First-principles data

| Formula | Space group | System | Theory | Remark | Result | measured |
|---|---|---|---|---|---|---|
| Ni | Fm-3m, #225 | spin-unpolarized | GGA-PBE | - | relative energy E<sub>rel</sub> (FM-initialized state taken as zero) 58.21 meV per Ni atom | - |
| SnGeSi<sub>2</sub>O<sub>8</sub> | C2, #5 | +3.6% biaxial strain parallel to (001), zero out-of-plane strain | GGA-PBEsol | - | mean nearest-neighbor separation 1.667 Å; shortest center-to-vertex distance in the Ge coordination polyhedron 1.741 Å; distance from Ge to its farthest first-shell neighbor 1.742 Å | - |
| rock salt InN | Fm-3m, #225 | - | GGA-PBEsol | - | ΔH<sub>f</sub> 0.14 eV atom⁻¹ | InN (P63mc): formation enthalpy = -4.8 kcal/mol, or -0.104 eV/atom (298 K) |
| BaAl<sub>2</sub>HfO<sub>6</sub> | P4/mmm, #123 | in the unit cell of SrAl<sub>2</sub>HfO<sub>6</sub> | r²SCAN | - | mean nearest-neighbor separation 1.966 Å; average distance from the Ba site to its 12 nearest neighbors 2.736 Å | - |
| TaVN<sub>2</sub> | P-6m2, #187 | at a pressure of 6 GPa | GGA-PBEsol | - | volume per atom 9.4 Å3/atom | - |
| ZnV<sub>2</sub>P<sub>4</sub>O<sub>14</sub> | P-1, #2 | - | PBE+U | - | net magnetic moment μ 0.19 μB/atom | - |
| In<sub>6</sub>As<sub>3</sub>SbP<sub>2</sub> | P31m, #157 | ε_[0001] = -1%, uniaxial | PET-OMAD-S+D3(BJ) (machine-learned potential) | - | E<sub>strained</sub> − E<sub>unstrained</sub> 0.800 meV atom⁻¹; uniaxial stress σ (positive in tension) -0.921 GPa | - |
| ScGaTa<sub>2</sub>O<sub>8</sub> | Imm2, #44 | at a pressure of 10 GPa | GGA-PBE | - | lattice parameter a 6.574 Å; lattice constant b 6.633 Å; unit cell dimension c 6.160 Å; crystal density 7.475 g/cm3; mean nearest-neighbor separation 1.964 Å; shortest center-to-vertex distance in the Ta coordination polyhedron 1.927 Å | - |
| BaLaSn<sub>2</sub>O<sub>6</sub> | R32, #155 | at a pressure of 3 GPa | GGA-PBE | - | density of states within about 0.2 eV of the Fermi energy 0.106 states/eV per atom | - |
| SiIn | P6<sub>3</sub>mc, #186 | - | PET-MAD-S 1.6 (machine-learned potential) | - | total energy with respect to the I-4m2 structure 27.14 meV atom⁻¹ | - |
| Ti2ZrCN2 | I4/mmm | - | r²SCAN | - | lattice parameter a 3.149 Å; unit cell dimension c 13.06 Å; crystal density 5.821 g/cm3; mean nearest-neighbor separation 2.118 Å; shortest center-to-vertex distance in the Zr coordination polyhedron 2.227 Å; distance from Zr to its farthest first-shell neighbor 2.253 Å | - |
| CrTiCN | Pm, #6 | - | MACE-MPA-0 (machine-learned potential) | - | volume per atom 8.8 Å3/atom | - |
| NaAgS | I4/mmm, #139 | - | MACE-MPA-0 (machine-learned potential) | - | K<sub>0</sub> 25 GPa | - |
| Au<sub>6</sub>AsPO<sub>8</sub> | P23, #195 | in the unit cell of Ag<sub>6</sub>AsPO<sub>8</sub> | rSCAN | doubtful | density of states within about 0.4 eV of the Fermi energy 0.225 states/eV per atom | - |
| Co<sub>2</sub>Pd | P-3m1, #164 | under biaxial strain of -2% in the (0001) plane | GGA-PBE | - | density of states within about 0.2 eV of the Fermi energy 0.780 states/eV per atom; ⟨v<sub>F</sub>⟩ 4.097 10⁵ m/s; spin polarization P close to the Fermi level -55.15 %; maximum spin magnetic moment on a single atom 1.776 Bohr magnetons | - |
| AlSb | F-43m | +2.4% biaxial strain in the (111) plane, other dimensions held | HSE06@PBE | - | theoretical band gap E<sub>g</sub> 1.44 eV | unstrained AlSb (F-43m): band gap = 1.62 eV (300 K) |
| Al<sub>2</sub>PdAu | Fm-3m, #225 | - | r²SCAN+rVV10 | - | K<sub>0</sub> 164 GPa | - |
| Hf2SnGeO8 | C2/m | - | GGA-PBEsol | - | ΔH<sub>f</sub> -2.48 eV atom⁻¹ | - |
| Ta2HfNbCo6Ga2 | P3m1 | - | MACE-MPA-0 (machine-learned potential) | - | ΔH<sub>f</sub> -0.32 eV atom⁻¹ | - |
| CsCl-type TiZn | - | orthorhombic Pmma input geometry | GGA-PBEsol | - | density of states within about 0.4 eV of the Fermi energy 0.764 states/eV per atom | - |
| WMoGe<sub>2</sub>Si<sub>2</sub> | Cm, #8 | under biaxial strain of -3% in the (010) plane | SevenNet-l3i5 (machine-learned potential) | - | volume per atom 14.2 Å3/atom | - |
| HfWS<sub>8</sub> | P422, #89 | - | MACE-MPA-0 (machine-learned potential) | - | lowest zone-centre optic mode frequency (negative when imaginary) 97.99 cm⁻¹ | - |
| t-Te | - | under biaxial strain of +3% in the (0001) plane | DFT-LDA | - | E<sub>strained</sub> − E<sub>unstrained</sub> 7.038 meV atom⁻¹; average in-plane normal stress (+ tensile, − compressive) 1.134 GPa | - |
| BN | P-6m2, #187 | initial structure: WC type | r²SCAN+rVV10 | - | density of states within about 0.2 eV of the Fermi energy 0.201 states/eV per atom; ⟨v<sub>F</sub>⟩ 9.193 10⁵ m/s; elastic stiffness c11 -2576 GPa; elastic stiffness c12 3433 GPa; elastic stiffness c13 1.97 GPa; elastic stiffness c33 1141 GPa | - |